{"compound": "ordered Hf0.5Zr0.5O2", "space_group": "#7", "system": "H at an interstitial site, polar orthorhombic phase, Hf and Zr in alternate (001) planes, charge +1, C1 symmetry", "method": "PBEsol at r2SCAN's lattice", "H–O bond length at the defect [angstrom]": 0.992, "H···A distance (A = nearest acceptor faced by the defect H, here O) [angstrom]": 1.937}
{"compound": "monoclinic gallium(III) oxide", "system": "Be atom occupying a Ga lattice site neighboring H at an interstitial site, charge 0, at a 4-fold site of Ga, Cs symmetry", "method": "r2SCAN", "H–O bond length at the defect [angstrom]": 0.970, "H···A distance (A = nearest acceptor faced by the defect H, here O) [angstrom]": 2.249, "average distance between the defect Be atom and 2 neighboring O atoms [angstrom]": 1.601, "net μ_spin [μB]": 0}
{"compound": "anatase titanium dioxide", "space_group": "#141", "system": "F atom occupying an O lattice site neighboring H at an interstitial site, charge +2, C1 but nearly Cs symmetry", "method": "RPBE at r2SCAN's lattice", "remark": "the defect's name may not fit its relaxed structure", "H–O bond length at the defect [angstrom]": 0.981, "H···A distance (A = nearest acceptor faced by the defect H, here O) [angstrom]": 2.163, "average distance between the defect F atom and 2 neighboring Ti atoms [angstrom]": 2.073}
{"compound": "cubic scandia", "space_group": "#206", "system": "H at an interstitial site, charge +1, C1 symmetry", "method": "r2SCAN", "H–O bond length at the defect [angstrom]": 0.998, "H···A distance (A = nearest acceptor faced by the defect H, here O) [angstrom]": 1.691, "net μ_spin [μB]": 0}